Calculated properties

When HfZrTi₂O₈ (No. 82) (+2.4% (001) biaxial strain) is calculated with DFT-PBE (remark: doubtful), the energy relative to the unstrained cell is 15.99 meV/atom.
When NaAg2PS4 (I-42m) is calculated with PET-OMat-S (machine-learned potential), the bulk modulus is 42 GPa.
When Nb₂CP MAX phase is calculated with DFT-PBEsol, the energy of formation is -0.90 eV per atom.
We ran DFT-PBE on BaAg₃Ga₄ (No. 123) (fixed BaCu₃Ga₄ cell) and found that its density of states within about 0.2 eV of the Fermi level is 0.411 states/eV per atom.
We ran DFT-PBEsol on ZrNb₂ (No. 139) and found that its volume is 18.9 Å³ per atom.
We ran r2SCAN+rVV10 on InBN₂ (No. 25) and found that its volume is 12.3 Å³ per atom.
We ran PET-MAD-S 1.6 (machine-learned potential) on InAlPAs (No. 156) and found that its volume is 24.3 Å³ per atom.
When CuAlCr₄S₈ (No. 216) (+2% (111) biaxial strain) is calculated with DFT-PBEsol, the net moment is 0.85 μB per atom.
We ran DFT (r2SCAN) on β′-AgZn (Pm-3m) (-1% biaxial strain in the (001) plane) and found that its density is 9.342 g/cm³, its mean distance to the nearest neighbour is 2.715 Å, its shortest distance from Zn to its first shell of neighbours is 2.715 Å, its longest distance from Zn to its first shell of neighbours is 2.715 Å and its strain normal to the (001) plane is 1.270 %.
We ran PBE0 on PbHgSSe (No. 156) and found that its computed band gap is 1.53 eV.
We ran MACE-MPA-0 (machine-learned potential) on Sn₂Ge₅Si₅ (No. 156) (under uniaxial strain of +1% in the [112̄0] direction) and found that its energy relative to the unstrained cell is 0.638 meV/atom and its uniaxial stress, positive in tension is 0.852 GPa.
We ran DFT-PBEsol on In₄GaAlN₆ (No. 8) (under uniaxial strain of +1% in the [001] direction) and found that its computed band gap is 0.36 eV.
We ran revPBE on Y₅Si₃C (No. 193) (remark: doubtful: it includes the strain energy of another functional's geometry) and found that its energy of formation is -0.67 eV per atom.
When In₆As₅N (No. 157) (-2.4% (0001) biaxial strain) is calculated with DFT (LDA), the computed band gap is 0.00 eV.
We ran GFN1-xTB (tight binding) on NiSi2 (Fm-3m) (-3% uniaxial strain along [110]) (remark: without LO-TO splitting) and found that its top optical phonon is 243 cm⁻¹.
We ran SevenNet-l3i5 (machine-learned potential) on Al₃BiAs₂O₁₂ (No. 5) and found that its volume is 15.2 Å³ per atom.
We ran DFT (r2SCAN) on MnFePtNi (No. 47) (uniaxial ε_[100] = +2.4%, ε⊥ = 0) and found that its computed band gap is 0.00 eV.
We ran DFT-PBE on Mo₂Co₂NiSi₄ (No. 156) (remark: doubtful: it includes the strain energy of another functional's geometry) and found that its energy of formation is -0.17 eV per atom.
When TiSi2O6 (C222) is calculated with AM05 (remark: doubtful: it includes the strain energy of another functional's geometry), the energy of formation is -2.75 eV per atom.
We ran DFT-PBEsol on Al₂PAs (No. 160) (uniaxial ε_[0001] = +3%, ε⊥ = 0) and found that its mean distance to the nearest neighbour is 2.423 Å, its shortest distance from As to its first shell of neighbours is 2.451 Å and its longest distance from As to its first shell of neighbours is 2.505 Å.
When alpha-lithium metagallate (uniaxial ε_[0001] = -1.5%, ε⊥ = 0) is calculated with GW (G₀W₀@PBE), the computed smallest direct gap is 6.342 eV. As measured, unstrained LiGaO2 (orthorhombic, Pna21) has a band gap of 5.6 eV.
When Pb3C2Ge (P3m1) (+1.5% uniaxial strain along [0001]) is calculated with DFT-PBE, the volume is 24.1 Å³ per atom.
We ran r2SCAN+D3(BJ) on BaAl4 (I4/mmm) (+4.5% biaxial strain in the (001) plane, other dimensions held) and found that its density of states within about 0.2 eV of the Fermi level is 0.273 states/eV per atom, its energy relative to the unstrained cell is 34.10 meV/atom and its mean in-plane stress, positive in tension is 4.670 GPa.
When Mg₂ZnCl₆ (No. 12) is calculated with PBE+D3(BJ), the volume is 21.8 Å³ per atom.